Computed values

Calculations on TaMo3S8 (Imm2, orthorhombic) (-1.5% biaxial strain in the (010) plane) with r²SCAN+D3(BJ) yield a density of states within about 0.4 eV of the Fermi level of 0.256 states/eV per atom, an energy relative to the unstrained cell of 7.754 meV/atom and a mean in-plane stress, positive in tension of -4.443 GPa.
With PW91, we obtain for Rh2O3 (R-3c) (+3% biaxial strain in the (0001) plane) (remark: doubtful: the gap is so narrow that the bands may be inverted) a hole mass (harmonic mean over directions) of 1.983 m_e.
Calculations on HfZrGe2O8 (I-4) with SevenNet-l3i5+D3(BJ) (machine-learned potential) yield a volume of 10.5 Å³/atom.
With HSE06@PBE, we obtain for ZnSnO2 (P4mm, tetragonal) (on the lattice of CdSnO2) a computed smallest direct gap of 2.363 eV.
Calculations on potassium trisulfide (Pnma, orthorhombic) with PET-OMAD-S (machine-learned potential) yield a lowest optical phonon at the zone centre (negative if imaginary) of 36.03 cm⁻¹.
Calculations on Pb8S6SeTe (R-3m) (-1.5% uniaxial strain along [0001], other dimensions held) with WC (remark: doubtful: the gap is so narrow that the bands may be inverted) yield a mean electron mass of 0.12 m_e.
Calculations on V3Ni2Si3 (Cmcm, orthorhombic) with GGA-PBE yield a net moment of 0.00 μB/atom.
Calculations on WNbS3Se (P3m1) with PBE+D3(BJ) yield a volume of 18.6 Å³/atom.